Computed values

Task: estimate the r2SCAN result for Ca3MgSn12 (P4/mmm).
Answer: N_3d(EF) of Ca in states/(eV·Ca atom) 0.24, N_5s(EF) of Sn in states/(eV·Sn atom) 0.042 and N_5p(EF) of Sn in states/(eV·Sn atom) 0.29

Q: What does r2SCAN give for YbPd3B (Pm-3m)?
A: The N_5d(EF) of Yb in states/(eV·Yb atom) is 0.33, the N_4f(EF) of Yb in states/(eV·Yb atom) is 3.93, the N_4d(EF) of Pd in states/(eV·Pd atom) is 0.50 and the N_2p(EF) of B in states/(eV·B atom) is 0.98.

Q: What does r2SCAN give for TaNi4Ir (F-43m)?
A: The N_5d(EF) of Ta in states/(eV·Ta atom) is 0.49, the N_3d(EF) of Ni in states/(eV·Ni atom) is 0.54 and the N_5d(EF) of Ir in states/(eV·Ir atom) is 0.73.

Q: What does r2SCAN give for Hf2NbZn (P4/mmm)?
A: The N_5d(EF) of Hf in states/(eV·Hf atom) is 0.66, the N_4d(EF) of Nb in states/(eV·Nb atom) is 0.88 and the N_3d(EF) of Zn in states/(eV·Zn atom) is 0.016.